Simulation summary

Task: estimate the r2SCAN meta-GGA result for Sc4NiCu2Ga in R-3m.
Answer: unscreened plasma energy of free electrons 4.61 eV, least unscreened plasma energy over polarisations 4.33 eV, lowest plasmon 13.54 eV, sunlight absorbed by an opaque piece 45 %, daylight through a 10 nm film 38 % and width of hyperbolic range 0.00 eV